First-principles data

Within r²SCAN, a pair made of substitutional Zr on the Hf site and a vacancy on the O sublattice in monoclinic hafnia (P2₁/c) (defect charge -2, O site with CN = 4, host d(O–Hf) = 2.14–2.25 Å) (remark: such values missed their lab check, which had only other elements; the ground state's spin is unsure; the frozen core may make Hf's shifts 10 to 20% too large) is found to have an initial-state Hf 4f BE shift vs. pristine bulk (one atom at 2.5 Å from the defect center, lower-valued of 2 distinct environments there) of -1.11 eV, an initial-state chemical shift of the hafnium 4f binding energy, referenced to the perfect lattice, for the atom with the higher value of 2 distinct kinds lying 2.5 Å from the centre of the defect of -1.00 eV, an initial-state Hf 4f core-level binding energy shift relative to the pristine crystal for an atom 2.6 Å from the defect center of -0.70 eV, an initial-state Hf 4f core-level binding energy shift relative to the pristine crystal for an atom 3.8 Å from the defect center of -0.46 eV and an initial-state Hf 4f core-level binding energy shift relative to the pristine crystal for an atom 4.3 Å from the defect center of -0.51 eV.